DFT results

* monoclinic hafnium(IV) oxide, O-site S neighboring Hf-site Sr, charge -2, on the O site with 3 Hf at 2.04 to 2.14 Å, atom: Sr with 6 O at 2.28 to 2.51 Å and 1 S at 2.77 Å, part of the defect: r2SCAN ΔSCF (remark: such values missed their lab check, which had only other elements) core-level Sr 3d binding-energy shift (relative to Sr on Hf's site at charge -2) 0.18 eV, initial-state part of the Sr 3d shift (relative to Sr on Hf's site at charge -2) 0.26 eV, final-state (screening) part of the Sr 3d shift (relative to Sr on Hf's site at charge -2) -0.08 eV